First-principles data

## YSmCuO4 in I4mm
MACE-MPA-0 (machine-learned potential) results
elastic stiffness c44: 27.63 GPa
ν_VRH: 0.328
aggregate compressional wave velocity VP: 5.759 km s⁻¹
polycrystalline transverse sound velocity: 2.912 km s⁻¹
Debye temperature from elastic constants: 412.7 K

## Hg2STe in R3m, fixed Cd2STe cell
Stillinger-Weber (force field) results
elastic stiffness c44: 16.14 GPa
ν_VRH: 0.354
aggregate compressional wave velocity VP: 3.003 km s⁻¹
polycrystalline transverse sound velocity: 1.426 km s⁻¹
Debye temperature from elastic constants: 155.2 K